Task: estimate the r²SCAN ΔSCF result for an In atom (with a share of the trapped electrons; neighbours O at 2.10, 2.18, 2.34 and 2.35 Å; nearest metal In at 3.03 Å; 3.65 Å from the defect) at interstitial H (charge -1; as a hydroxyl; nearest metals Ga at 2.4 Å, In at 2.8 Å, In at 2.8 Å, Ga at 2.9 Å and Zn at 2.9 Å) in low-density a-InGaZnO4 (ρ = 5.53 g/cm³) (remark: not checked against measurements; a learned potential made the glass; it may ionize in a larger cell; metals trap two of the electrons, and in HSE06 such forms are almost never as stable as charge +1; includes a lasting rearrangement of the glass; without the cell's charged background, about 0.2 eV higher per unit of positive charge).
Answer: In 3d core-level shift (CLS) from the mean In binding energy in the pristine film -0.40 eV